Computed values

compound, symmetry, case, functional, calculated band gap [eV]
Cd₆Se₅Te, R3, +1% axial strain in the [0001] direction, PBE0@PBE, 2.1